{"formula": "KOCN", "sg": "Ima2", "xc": "DFT-r2SCAN", "ion-clamped dielectric constant (r²SCAN)": 2.29}
{"formula": "TaTeBr₃", "sg": "P2/c", "xc": "DFT-HSE06", "calculated bandgap [eV]": 1.67}
{"formula": "NaPdBr3", "sg": "R-3", "xc": "r2SCAN+rVV10", "maximum on-site magnetic moment [μB]": 1.16, "magnetization [T]": 0.00, "energy advantage of parallel spin alignment over the best alternative arrangement [meV per magnetic atom]": -7}
{"formula": "CeRuTe (cerium ruthenium telluride)", "sg": "F-43m", "xc": "DFT-HSE06", "calculated direct band gap [eV]": 0.92}
{"formula": "KGdTe4", "sg": "P4/nbm", "xc": "r2SCAN+rVV10", "E_form [eV/atom]": -1.10}
{"formula": "CrUP₂O₈", "sg": "Cm", "xc": "r2SCAN+U", "calculated direct band gap [eV]": 0.93}
{"formula": "CsKCa2F6", "sg": "R32", "xc": "r2SCAN0", "calculated bandgap [eV]": 10.12}
{"formula": "quartz-type boron phosphate", "sg": "P3₁21", "xc": "DD-r2SCANH", "calculated bandgap [eV]": 11.76}